First-principles data

## bare Cu(111) as against amorphous SiO2 with 4.1 × 10¹⁴ OH/cm², initial uptake of isopropoxodimethylaluminium after the inhibitor (dimethylamino)trimethylsilane (100 Pa; a full layer wherever it stays), precursor partial pressure 10 Pa
transition-state theory on rev-vdW-DF2//r2SCAN+rVV10 (no better than guessing on published processes) results
remark: this method missed its lab check on sticking probabilities; first steps on ideal surfaces, not a film's selectivity; one patch of a glass that a learned potential made; the reference surface relaxed to a lower form; the slab has a lower form; this approach missed its lab check on selectivity; uptake on Cu(111) may be too high; uptake on SiO2 is rough
log10 of the uptake rate on Cu(111) over that on SiO2 (150 °C): 12.2